Simulation summary

one Sn atom replacing one Si atom 5.6 Å under the Si-terminated (021) face of ZrSi₂ (lattice parameters c < a < b) was studied in rev-vdW-DF2, where its vertical offset of Sn above the highest atoms of the clean substrate equals -5.59 angstrom, its Sn displacement from the ideal lattice site equals 0.16 angstrom, its shortest d(Sn–Si) equals 2.61 angstrom, its shortest d(Sn–Zr) equals 2.78 angstrom, its Bader net atomic charge Q(Sn) equals -0.57 e and its max. host atom displacement equals 0.22 angstrom.